Q: What does LDA give for InAlWSe6 in P-31c?
A: The average DOS within approximately ±0.4 eV of the Fermi level is 0.491 states/eV per atom.

Task: estimate the r2SCAN+rVV10 result for monoclinic C₁₈H₈N₄Se₂ in C2/m, monoclinic (external pressure of 1 GPa).
Answer: average DOS within approximately ±0.4 eV of the Fermi level 0.127 states/eV per atom

Q: What does r2SCAN give for orthorhombic MnMoAs₂ in Pmn2₁, orthorhombic (↑↓↑↓ spin order)?
A: The average DOS within approximately ±0.4 eV of the Fermi level is 0.560 states/eV per atom and the largest local magnetic moment (spin contribution) is 3.402 Bohr magnetons.

Task: estimate the MS1 result for trigonal Ba₃FeSn₂O₉ in P-3m1, trigonal.
Answer: average DOS within approximately ±0.4 eV of the Fermi level 0.094 states/eV per atom, DOS spin polarization near EF 96.68 % and largest local magnetic moment (spin contribution) 3.486 Bohr magnetons

Task: estimate the PBEsol result for tetragonal Pt₅Ni in P4/mmm, tetragonal (magnetic ordering: ferromagnetic).
Answer: average DOS within approximately ±0.4 eV of the Fermi level 1.532 states/eV per atom, DOS spin polarization near EF -9.25 % and largest local magnetic moment (spin contribution) 0.540 Bohr magnetons

Q: What does AM05 give for orthorhombic VNiSi in Pnma, orthorhombic?
A: The average DOS within approximately ±0.4 eV of the Fermi level is 0.785 states/eV per atom.

Q: What does r2SCAN give for orthorhombic Ni₃Ag₅ in Cmmm, orthorhombic (magnetic ordering: ferromagnetic)?
A: The average DOS within approximately ±0.4 eV of the Fermi level is 0.941 states/eV per atom and the largest local magnetic moment (spin contribution) is 0.469 Bohr magnetons.

Task: estimate the EV93 result for trigonal SrRuCoO₆ in P-31m, trigonal.
Answer: average DOS within approximately ±0.4 eV of the Fermi level 0.545 states/eV per atom, DOS spin polarization near EF -35.57 % and largest local magnetic moment (spin contribution) 1.123 Bohr magnetons

Q: What does PBEsol give for tetragonal ScMn₂Al₅ in I4/mmm, tetragonal ((001) biaxial strain, ε = +1.6%)?
A: The average DOS within approximately ±0.4 eV of the Fermi level is 0.488 states/eV per atom, the largest local magnetic moment (spin contribution) is 2.226 Bohr magnetons, the strain energy per atom is 5.926 meV/atom and the direction-averaged in-plane stress σip (positive for tension) is 3.767 GPa.

Q: What does AM05 give for orthorhombic MoRh in Pmma, orthorhombic?
A: The average DOS within approximately ±0.4 eV of the Fermi level is 0.704 states/eV per atom.

Task: estimate the PBEsol result for FePt3Pd12 in P4/mmm.
Answer: average DOS within approximately ±0.4 eV of the Fermi level 1.418 states/eV per atom, DOS spin polarization near EF -8.09 % and largest local magnetic moment (spin contribution) 3.265 Bohr magnetons

Task: estimate the PBEsol result for tetragonal V₂CrRh₉ in P4/mmm, tetragonal.
Answer: average DOS within approximately ±0.4 eV of the Fermi level 0.862 states/eV per atom, DOS spin polarization near EF 22.18 %, isotropic shear modulus μ (Hill approximation) 177.5 GPa, polycrystalline Young's modulus (Hill) 440.0 GPa, elastic stiffness constant C11 455.4 GPa and elastic stiffness constant C12 193.4 GPa